DFT results

free pair of neutral cobalt and arsenic atoms, most stable electronic state found within the spin-unrestricted approach by scalar-relativistic Hartree-Fock (remark: unlike r2SCAN's) → Nα − Nβ at R = 1 Å 4, Nα − Nβ at R = 1.1 Å 4, Nα − Nβ at R = 1.2 Å 4, Nα − Nβ at R = 1.3 Å 4, Nα − Nβ at R = 1.4 Å 4, Nα − Nβ at R = 1.5 Å 4
free pair of neutral zirconium and rhodium atoms, most stable electronic state found within the spin-unrestricted approach by scalar-relativistic LDA (remark: unlike r2SCAN's) → Nα − Nβ at R = 0.5 Å 1